Computed values

formula; space group; theory; remark; heat of formation [eV per atom]; lab value
Y₂SiGeO₇; Cm; MACE-MPA-0+D3(BJ) (machine-learned potential); -; -3.14; -
SnSi₄Ge₅; I4̄m2; r²SCAN+SOC; doubtful: it includes the strain energy of another functional's geometry; 0.05; -
RuPtNi₆Si₈; Pm; MACE-MPA-0 (machine-learned potential); -; -0.54; -
HfGe₂SiO₈; Cmmm; MACE-MPA-0+D3(BJ) (machine-learned potential); -; -2.53; -
Re₂RuB₂; P4/mbm; DFT (LDA); doubtful: it includes the strain energy of another functional's geometry; -0.12; -
K₃Ta₂NbO₉; P4/mmm; DFT-PBEsol; -; -2.69; -
ZnGe2SnO5; P3m1; rev-vdW-DF2; -; -1.27; -
HfWO₄; Pc; DFT-PBEsol; -; -2.65; -
silicon disulfide; Pa3̄; DFT (LDA); -; -0.39; SiS2 (Ibam): formation enthalpy -250.6 kJ/mol (298 K)
Sm₃Co₆Zn₂; Im3̄m; DFT-PBE; -; -0.13; -
CoNiSi₂; Pmm2; DFT-PBE; doubtful: it includes the strain energy of another functional's geometry; -0.45; -
Li₃AlAs₂Mo₂O₁₄; P1̄; DFT (LDA); doubtful: it includes the strain energy of another functional's geometry; -2.21; -
Pb2ZrTiO6; Amm2; DFT-PBE; -; -2.39; -
Sc₃LaO₆; R3; DFT-PBE; -; -3.49; -
β-TiPt; -; SevenNet-0 (machine-learned potential); -; -0.88; -
PbHgSe₂; P3m1; r²SCAN+D3(BJ); -; -0.25; -